When an O atom (bonded to 1 In, 1 Ga and 2 Zn; 3.10 Å from the defect) at an O vacancy holding two H (charge 0; as two H on metals; the missing O was bonded to 1 In, 1 Ga and 2 Zn; nearest metals Ga at 1.9 Å, Zn at 2.1 Å, Zn at 3.1 Å, In at 3.3 Å and In at 3.4 Å) in a-InGaZnO₄ (cooling rate 270 K/ps) is calculated with LAK on r²SCAN geometries (remark: such values missed their lab check; a learned potential made the glass; includes a lasting rearrangement of the glass), the ¹⁷O NMR quadrupolar coupling parameter C_Q is 2.31 MHz.
When the aqueous conversion of [Cu(CH3S)(H2O)4]⁺ (square pyramidal, doublet, ligand bound by 1 thiol S) to [Cu(CH3S)(H2O)3]⁺ (tetrahedral, doublet, ligand bound by 1 thiol S) (balanced by liquid water; ligand, in any protonation state: methanethiolate) is calculated with LC-ωPBE-D3(BJ)/SMD//B3LYP-D4 with no outer waters (remark: not checked against measurements), the ΔG⦵ at 25 °C is -6.5 kJ mol⁻¹.
We ran r²SCAN with a full core hole on an O atom (neighbours Ga at 1.88 Å (which has 4 O), Zn at 2.03 Å (4 O), Zn at 2.05 Å (4 O); 3.58 Å from the defect) at an O vacancy (charge +2; the missing O was bonded to 1 In and 2 Ga; nearest metals In at 1.8 Å, Ga at 2.1 Å, Ga at 2.9 Å, Zn at 3.2 Å and Ga at 3.3 Å) in amorphous In-Ga-Zn-O (In:Ga:Zn = 1:2:1) (remark: such values missed their lab check; a learned potential made the glass) and found that its change in oxygen K-edge X-ray absorption onset energy from that of the same atom without the defect is 0.05 eV and its O K-edge XAS centroid shift vs. the same atom in the defect-free structure is -0.61 eV.
We ran ωB97M-V//ωB97X-D3(BJ) on the gas-phase addition Nb((CH3)3CN)(N(CH3)2)3 + H2O → Nb((CH3)3CNH)(N(CH3)2)3(OH) (remark: not checked against measurements) and found that its 298 K activation enthalpy for the singlet channel measured from the separated-reactant asymptote is 27.0 kJ mol⁻¹.